Calculated properties

LaGd(PO<sub>4</sub>)<sub>2</sub> [I-4m2] was studied in r2SCAN, where its formation energy from the elements equals -3.24 eV/atom.